Compound; Symmetry; System; Method; Remark; Result
amorphous In-Ga-Zn oxide (In:Ga:Zn = 1:1:4); -; 12 In atoms, defect-free, quenched sample 4; r2SCAN; "such values missed their lab check, which had only other elements; a learned potential made the glass"; "¹¹⁵In C_Q magnitude averaged over all sites 202 MHz; mean absolute ¹¹⁵In C_Q of the 5 InO5 sites 224 MHz; mean absolute ¹¹⁵In C_Q of the 7 InO6 sites 187 MHz"
α-AlF3(01-12) plus one AlF3 unit; -; reaction Al* + F* + CH4(g) → Al(CH3)* + HF(g) at the added Al atom (originally bonded to 5 F), 1.92 nm² slab cell; r2SCAN+rVV10; not checked against measurements; reaction energy of the ligand's uptake 1.87 eV
gaseous (CH3)2CHNHC(N(CH3)2)NC(CH3)2; -; -; ωB97M-V//ωB97X-D3(BJ); not checked against measurements; adiabatic EA 0.07 eV
CH2C(O)CHCO* fragmentation step giving CH2C(CH)O* + CO* on an Ru(0001) slab; -; -; rev-vdW-DF2; not checked against measurements; reaction energy at infinite separation of the adsorbed species -0.06 eV
CHCHCHC adsorbed on Al-terminated θ-CuAl2(001); -; -; rev-vdW-DF2; -; "smallest bond length between C of the adsorbate and Al of the surface 1.97 Å; smallest bond length between C of the adsorbate and Cu of the surface 2.03 Å; r_max(C–C), adsorbate-internal bonds 1.47 Å; adsorbate C–H bond length 1.10 Å"
zb-GaN:In with In on 25% of cation sites; -; zero pressure, one Ga36In12N48 SQS; r2SCAN; not checked against measurements; energy relative to the wurtzite phase 19.4 meV per formula unit
HfS2 on GaS (antiparallel heterobilayer, AbbA CbA stacking); -; stacking written from the bottom layer up, anion sites capitalized, lattice mismatch fully accommodated by strain; HSE06 on r2SCAN+rVV10 geometries; not checked against measurements; computed energy gap 1.66 eV
a-InGaZnO (In:Ga:Zn = 10:1:1); -; "O atom (bonded to 4 In; 3.49 Å from the defect) at an O vacancy (charge 0; the missing O was bonded to 3 In; nearest metals In at 1.5 Å, In at 1.9 Å, In at 2.6 Å, In at 3.0 Å and In at 3.5 Å)"; r2SCAN; "not checked against measurements; a learned potential made the glass; with the core hole its sign may differ"; "O 1s binding energy shift in the initial-state approximation, relative to the O mean in the pristine film -0.05 eV; initial-state ΔBE(O 1s) vs. the same atom without the defect 0.17 eV"
bare Cu(111); -; "(cyclopentadienyl)tris(dimethylamido)hafnium adsorbed on a full inhibitor layer of benzenethiol (bound by PhSH → C6H5S* + ½ H2; 5.4 per nm²), less one molecule per cell,, 1.48 nm² cell"; transition-state theory on r2SCAN+rVV10; "not checked against measurements; with estimated vibrations"; log10 of the rate coefficient for molecular desorption in s⁻¹ at 150 °C 12.2
adsorbed methanol on the bare (110) surface of molybdenum; -; molecularly adsorbed at 0.89 per nm²; rev-vdW-DF2; at best metastable, as a reacted form is lower in r2SCAN+rVV10; shortest O_ads–Mo_surf bond distance 2.26 Å
C; Fd-3m, no. 227; under uniaxial compression along [100], all other stress components relaxed; PBEsol; not checked against measurements; "ideal strength in compression (first peak of true stress vs. strain) 208.3 GPa; compressive strain (L0 − L)/L0 at the stress peak 28 %"
the gas-phase ion-pair formation e⁻ + RhCl2 → RhCl⁺ + Cl⁻ + e⁻; -; -; CCSD(T)//ωB97X-D3(BJ); not checked against measurements; minimum energy thermochemically required for the reaction at 0 K 8.61 eV